DFT results

With rMS-RPBEl, we obtain for Al2GaN2As [I4mm, no. 107] (remark: doubtful: the result may have an error that comes from the set-up or the analysis) a reflectance at 589 nm of 17.34 %, a refractive index at 589 nm of 1.866 and an extinction coefficient at 589 nm of 0.903. Calculations on Ir7Hg [Fm-3m] (-1.5% biaxial strain in the (111) plane) with DFT-PBEsol yield a reflectance at 589 nm of 76.28 %, a refractive index at 589 nm of 2.371, an extinction coefficient at 589 nm of 5.351, a refractive index at 193 nm of 1.196 and an extinction coefficient at 193 nm of 1.847. Calculations on Zr2WSi2 [P4/mbm, no. 127] ((001)-plane biaxial strain: +2.4%, cell clamped out of plane) with DFT-PBEsol yield a reflectance at 589 nm of 49.05 %, a refractive index at 589 nm of 3.531, an extinction coefficient at 589 nm of 2.682, a refractive index at 193 nm of 2.153 and an extinction coefficient at 193 nm of 2.594. With vdW-DF2, we obtain for Ba3In2O6 [I4/mmm, no. 139] (remark: doubtful) a reflectance at 589 nm of 15.69 %. Calculations on Cs2N2F [C2/m, no. 12] with DFT-PBEsol yield a reflectance at 589 nm of 5.738 %, a refractive index at 589 nm of 1.626, an extinction coefficient at 589 nm of 0.067, a refractive index at 193 nm of 1.818 and an extinction coefficient at 193 nm of 0.026. Calculations on Fe6GaGe [P-6m2, no. 187] with EV93 yield a reflectance at 589 nm of 59.39 %, a refractive index at 589 nm of 3.022, an extinction coefficient at 589 nm of 3.686, a refractive index at 193 nm of 1.834 and an extinction coefficient at 193 nm of 2.282. Calculations on Zr4ZnC2Bi [P-6m2, no. 187] with SOGGA yield a reflectance at 589 nm of 48.24 %, a refractive index at 589 nm of 2.632, an extinction coefficient at 589 nm of 2.674, a refractive index at 193 nm of 1.704 and an extinction coefficient at 193 nm of 2.365. Calculations on TaW4Mo5 [P4/mmm, no. 123] with LAK yield a reflectance at 589 nm of 53.90 %, a refractive index at 589 nm of 3.461, an extinction coefficient at 589 nm of 3.183, a refractive index at 193 nm of 1.314 and an extinction coefficient at 193 nm of 3.554. With DFT-r2SCAN, we obtain for InAl3N2P2 [Cmm2, no. 35] a reflectance at 589 nm of 23.33 %, a refractive index at 589 nm of 2.841, an extinction coefficient at 589 nm of 0.263, a refractive index at 193 nm of 2.372 and an extinction coefficient at 193 nm of 2.183. Calculations on Ni3CuAl4 [Pmmm, no. 47] (in the Pt3CuAl4 lattice) with DFT-PBEsol yield a reflectance at 589 nm of 56.74 %, a refractive index at 589 nm of 2.448, an extinction coefficient at 589 nm of 3.279, a refractive index at 193 nm of 1.005 and an extinction coefficient at 193 nm of 2.296. As measured, unstrained MgAl2O4 (spinel, Fd-3m) has a refractive index of 1.723 (at 589 nm). Calculations on magnesium aluminium oxide spinel [Fd-3m, no. 227] (+1.5% [111] uniaxial strain, lateral dimensions fixed) with DFT-HSE06 yield a reflectance at 589 nm of 5.845 %, a refractive index at 589 nm of 1.638, an extinction coefficient at 589 nm of 0.000, a refractive index at 193 nm of 1.802 and an extinction coefficient at 193 nm of 0.000. With DFT-PBEsol, we obtain for K2RuF6 [P-3m1, no. 164] a reflectance at 589 nm of 7.333 %, a refractive index at 589 nm of 1.743, an extinction coefficient at 589 nm of 0.001, a refractive index at 193 nm of 2.267 and an extinction coefficient at 193 nm of 0.500.